Computed values

Bi4PtPd3La4 in P-43m
functional: HSE06
theoretical bandgap energy: 0.28 eV